DFT results

Q: What does HSE give for Sr on Si's site in 4H-SiC in P63mc (on the 2a site with 4 C neighbours at a mean 1.88 Å)?
A: The nearest-neighbor Sr-C distance (charge state +2) is 2.34 Å, the distance of the Sr atom from the lattice site, charge +2 is 0.05 Å, the nearest-neighbor Sr-C distance (charge state +1) is 2.32 Å, the distance of the Sr atom from the lattice site, charge +1 is 0.06 Å, the nearest-neighbor Sr-C distance (charge state 0) is 2.31 Å and the distance of the Sr atom from the lattice site, charge 0 is 0.20 Å.